Simulation summary

Crystal	Space group	Case	Theory	Remark	Result
GeO6Si2	C2, monoclinic	+2% biaxial strain in the (001) plane, other dimensions held	rigid-ion Morse (force field)	-	energy relative to the unstrained cell 2.489 meV/atom; mean in-plane stress, positive in tension 1.374 GPa
CoFe3Ni5Pt3	Pmmm, orthorhombic	+0.75% shear strain between [001] and [100]	PET-OMat-S (machine-learned potential)	-	energy relative to the unstrained cell 0.315 meV/atom; shear stress 1.118 GPa
MgS	P3m1	+1% biaxial strain in the (0001) plane	GGA-PBE	-	energy relative to the unstrained cell 1.441 meV/atom; mean in-plane stress, positive in tension 0.990 GPa
Ga5Al5C6N2	P3m1	+1.8% shear strain between [11-20] and [1-100]	GGA-PBEsol	-	energy relative to the unstrained cell 1.300 meV/atom; shear stress 1.966 GPa
orthorhombic BaCl2	Pnma	-0.75% biaxial strain in the (100) plane	PET-OMat-S (machine-learned potential)	-	energy relative to the unstrained cell 0.509 meV/atom; mean in-plane stress, positive in tension -0.349 GPa
MgO6Sb2	P4_2/mnm, tetragonal	+1.5% biaxial strain in the (001) plane	GGA-PBE	-	energy relative to the unstrained cell 4.285 meV/atom; mean in-plane stress, positive in tension 4.129 GPa
MoNbO8Ti2	C2/m, monoclinic	-3% biaxial strain in the (010) plane	SevenNet-0 (machine-learned potential)	-	energy relative to the unstrained cell 19.18 meV/atom; mean in-plane stress, positive in tension -8.982 GPa
PNbS4	I-4	+2% biaxial strain in the (001) plane, other dimensions held	GGA-PBEsol	-	energy relative to the unstrained cell 1.363 meV/atom; mean in-plane stress, positive in tension 0.422 GPa
rutile GeO2	P42/mnm	+2.25% biaxial strain in the (110) plane	MACE-MPA-0 (machine-learned potential)	-	energy relative to the unstrained cell 16.81 meV/atom; mean in-plane stress, positive in tension 11.76 GPa
GaInO6Sc2	R3, rhombohedral	-3.6% biaxial strain in the (0001) plane	GGA-PBEsol	doubtful	energy relative to the unstrained cell 34.58 meV/atom
N3Nb2Ta	Pmn2_1, orthorhombic	+1.6% biaxial strain in the (001) plane, other dimensions held	PET-OMAD-S (machine-learned potential)	-	energy relative to the unstrained cell 12.58 meV/atom; mean in-plane stress, positive in tension 11.42 GPa
AsGa5InP5	P3m1, trigonal	+2% uniaxial strain along [0001], other dimensions held	revPBE	-	energy relative to the unstrained cell 3.903 meV/atom; uniaxial stress, positive in tension 2.740 GPa
Bi2InSbTe6	-	freestanding sheet, +2% biaxial strain in its plane	GGA-PBE	-	energy relative to the unstrained cell 4.790 meV/atom; mean in-plane stress, positive in tension 1.220 N/m
Br4Na2Zn	Pnma, orthorhombic	-2.25% biaxial strain in the (001) plane, other dimensions held	GGA-PBEsol	-	energy relative to the unstrained cell 3.444 meV/atom; mean in-plane stress, positive in tension -0.770 GPa
MoO6W	P4/n, tetragonal	-2.25% uniaxial strain along [100], other dimensions held	PET-OMat-S (machine-learned potential)	-	energy relative to the unstrained cell 3.385 meV/atom; uniaxial stress, positive in tension -3.478 GPa
AlIrRuTi	P4mm, tetragonal	+1.5% uniaxial strain along [001]	GGA-PBE	-	energy relative to the unstrained cell 3.240 meV/atom; uniaxial stress, positive in tension 4.962 GPa
ClNPt2	P-4m2, tetragonal	+0.8% biaxial strain in the (001) plane	GGA-PBEsol	-	energy relative to the unstrained cell 0.810 meV/atom; mean in-plane stress, positive in tension 1.171 GPa
Li5NaP2	P3m1, trigonal	-2% biaxial strain in the (0001) plane	PET-OMAD-S (machine-learned potential)	-	energy relative to the unstrained cell 3.897 meV/atom; mean in-plane stress, positive in tension -2.059 GPa
Sb2Zr	Fddd, orthorhombic	-2.25% biaxial strain in the (100) plane	GGA-PBE	doubtful	energy relative to the unstrained cell 13.07 meV/atom
La2LuO6Y	P3m1, trigonal	-0.5% uniaxial strain along [0001]	GGA-PBE	-	energy relative to the unstrained cell 0.159 meV/atom; uniaxial stress, positive in tension -0.523 GPa
TiZn2	P6_3/mmc, hexagonal	-1.5% uniaxial strain along [11-20]	PET-OMat-S (machine-learned potential)	-	energy relative to the unstrained cell 1.760 meV/atom; uniaxial stress, positive in tension -2.471 GPa
cubic BaO3Zr	-	-0.8% biaxial strain in the (110) plane	PET-OMAD-S (machine-learned potential)	-	energy relative to the unstrained cell 1.780 meV/atom; mean in-plane stress, positive in tension -2.474 GPa
CdMgO3Zn	P3m1, trigonal	+3% uniaxial strain along [0001]	PET-OMAD-S (machine-learned potential)	-	energy relative to the unstrained cell 6.195 meV/atom; uniaxial stress, positive in tension 5.152 GPa
Mo6PtAl	Pm-3	+2% uniaxial strain along [001]	GGA-PBEsol	-	energy relative to the unstrained cell 7.894 meV/atom; uniaxial stress, positive in tension 8.400 GPa
rhombohedral Sb	-	+1% biaxial strain in the (0001) plane	GGA-PBEsol	-	energy relative to the unstrained cell 1.885 meV/atom; mean in-plane stress, positive in tension 0.988 GPa
Sn6SSe2Te3	C2/m	+2% biaxial strain in the (001) plane, other dimensions held	DFT-LDA	-	energy relative to the unstrained cell 8.339 meV/atom; mean in-plane stress, positive in tension 2.318 GPa
InGa3O6	Cm	-2.4% biaxial strain in the (100) plane, other dimensions held	GFN1-xTB (tight binding)	-	energy relative to the unstrained cell 8.628 meV/atom; mean in-plane stress, positive in tension -4.819 GPa
CdPb3S4	Pmmm, orthorhombic	-1% biaxial strain in the (001) plane	r²SCAN	-	energy relative to the unstrained cell 1.859 meV/atom; mean in-plane stress, positive in tension -1.137 GPa
GeS2SeSnTe	-	freestanding sheet, +2% uniaxial strain in its plane, at right angles to a shortest lattice vector	GGA-PBE	-	energy relative to the unstrained cell 2.705 meV/atom; uniaxial stress, positive in tension 1.069 N/m
InGaN2	P-4m2	+5.4% shear strain between [110] and [001]	GGA-PBE	-	energy relative to the unstrained cell 12.55 meV/atom; shear stress 5.351 GPa
F3Nb2O2	C2/c, monoclinic	+1% biaxial strain in the (001) plane	GGA-PBE	-	energy relative to the unstrained cell 1.359 meV/atom; mean in-plane stress, positive in tension 1.679 GPa
Si3Sn	R3m, rhombohedral	+0.75% biaxial strain in the (0001) plane	PET-OMAD-S (machine-learned potential)	-	energy relative to the unstrained cell 1.213 meV/atom; mean in-plane stress, positive in tension 1.081 GPa